First-principles data

[r²SCAN on HSE06 geometries] m-zirconium oxide, selenium atom occupying an oxygen lattice site (SeO), charge -1, spin 1/2, on the O site with 3 Zr at a mean 2.09 Å, about C1 symmetry, nucleus: Se with 4 Zr at 2.48 to 2.96 Å and 3 O at 2.68 to 2.79 Å, part of the defect, 2.49 Å from the atom with the most spin (remark: the isotropic part lacks core polarization; in a test radical the isotropic part was over 25% off the all-electron value): ⁷⁷Se isotropic hyperfine constant a_iso = -15.3 MHz, anisotropic ⁷⁷Se hyperfine coupling constant b (A∥ = a + 2b) = -1.23 MHz
[r²SCAN on HSE06 geometries] cubic diamond (carbon), selenium substitutional (SeC), charge +1, spin 1/2, about Cs symmetry, nucleus: Se with 4 C at 1.79 to 1.84 Å, part of the defect and with the most spin (remark: the isotropic part lacks core polarization; in a test radical the isotropic part was over 25% off the all-electron value): ⁷⁷Se isotropic hyperfine constant a_iso = 1525 MHz, anisotropic ⁷⁷Se hyperfine coupling constant b (A∥ = a + 2b) = 150 MHz